Calculated properties

[DFT-r2SCAN] TaN (P-62m), interstitial oxygen (O_i) diffusion, via kick-out of N by O, at the rate-limiting saddle point for 3D diffusion, O coordinated by 4 Ta and 2 N, host N off-lattice: shortest O-Ta interatomic distance = 1.97 Å, shortest O-N interatomic distance = 2.26 Å, off-centre distance of oxygen from the closest ideal nitrogen site (vacated) = 1.17 Å, O jump distance = 2.30 Å